Calculated properties

Task: estimate the RPBE//rev-vdW-DF2 result for the elementary step cyclo[CH<sub>2</sub>CHCHCH<sub>2</sub>CHCHCHCH]* + O* -> cyclo[CH<sub>2</sub>CHCHCHCHCHCHCH]* + OH* on the Cu(111) surface.
Answer: E<sub>TS</sub> − E<sub>IS</sub>, with the reactants adsorbed separately as the initial state 0.21 eV

Task: estimate the r2SCAN+rVV10 result for the HCl/wz-ZnO(10-10) adsorption system (3.0 molecules nm⁻², initially bare surface) (1.34 nm² supercell).
Answer: ⟨q<sub>Bader</sub>⟩ before modification, surface Zn sites taking up 1 added Cl 1.24 e, mean Bader charge of surface Zn bonded to 1 added Cl, after modification 1.27 e, mean Zn–O back-bond length before modification, for back bonds that stay intact, surface Zn bonded to 1 of the added Cl 1.888 Å and d<sub>bb</sub>(Zn–O), mean over intact back bonds, after modification, surface Zn bonded to 1 added Cl 1.974 Å

Q: What does r2SCAN on HSE06 geometries give for a F–F defect pair (F<sub>i</sub>–F<sub>i</sub>) in alpha-quartz silica (space group P3<sub>2</sub>21) (charge -1, spin 1/2, about C1 symmetry, nucleus: O with 2 Si at 1.63 to 1.75 Å, 2.25 Å from the atom with the most spin) (remark: this charge is never the stable one; HSE06, which gave the structure, may spread the hole too far)?
A: The ¹⁷O nuclear quadrupole coupling e²Qq/h is 5.80 MHz and the spin-up minus spin-down electron count in the atom's Voronoi cell is 0.360 electrons.

Q: What does optB88-vdW//rev-vdW-DF2 give for the loss of one H atom from adsorbed AlH<sub>3</sub>Cl to the Ru(0001) surface, leaving AlH<sub>2</sub>Cl* and H* (remark: this method puts whole depositions too far uphill)?
A: The reaction energy relative to isolated adsorbed species, without coadsorbate interactions is 0.01 eV.

Q: What does HSE06 give for the N dopant at the O site of amorphous In-Ga-O with cation ratio In:Ga = 2:1 (in place of an O atom that was bonded to Ga at 1.85 and 1.87 Å and In at 2.30 Å, Fermi level at the bottom of the conduction band, with 1/2 N<sub>2</sub> and 1/2 O<sub>2</sub> as references) (remark: a learned potential made the glass; not checked against measurements, and a related check on crystals missed; a single hole may be bound too weakly; one site in one model; may include the glass's own relaxation)?
A: The formation energy at charge 0 is 4.46 eV.

Q: What does RPBE give for cubic TiN (titanium nitride) (space group Fm-3m) (isobaric, 8 GPa hydrostatic pressure)?
A: The lattice parameter a is 4.232 Å.
In experiments on TiN (NaCl type (B1), Fm-3m) at ambient pressure, a = 4.225 Å.

Task: estimate the PBE0-D3(BJ)//ωB97X-D3(BJ) result for SiH<sub>2</sub>Cl<sub>2</sub> + SiH<sub>2</sub>I<sub>2</sub> → SiHCl<sub>2</sub>I + SiH<sub>3</sub>I (gas-phase ligand exchange) (remark: not checked against measurements).
Answer: Δ<sub>r</sub>H(298 K) 1.3 kJ/mol

Task: estimate the harmonic transition-state theory on rev-vdW-DF2 result for the reaction Mo(OH)* → Mo* + OH* on Mo/Si-terminated tetragonal MoSi2(110) (remark: this method missed its lab check on barriers).
Answer: log₁₀ of the forward rate constant k<sub>f</sub> (s⁻¹) at 200 °C 2.5, log₁₀ of the forward rate constant k<sub>f</sub> (s⁻¹) at 300 °C 4.1, log₁₀ of the forward rate constant k<sub>f</sub> (s⁻¹) at 400 °C 5.3 and base-10 logarithm of the per-site reverse rate constant in s⁻¹ at 300 °C and unit coverages 10.9